Crystal  Functional  Remark  Result
gas-phase reaction InHEt2 → InEt2 + H  CCSD(T)//PBE0-D3(BJ)  not checked against measurements  bond dissociation enthalpy, ΔH_298 294.7 kJ mol⁻¹
the gas-phase reaction InH3(PH3) → InH3 + PH3  ωB97M-V//PBE0-D3(BJ)  this method missed its lab check  bond dissociation enthalpy, ΔH_298 37.9 kJ mol⁻¹; Gibbs free energy of reaction at 298 K and 1 bar 4 kJ mol⁻¹; Gibbs free energy of reaction at 500 K and 1 bar -20 kJ mol⁻¹; Gibbs free energy of reaction at 700 K and 1 bar -42 kJ mol⁻¹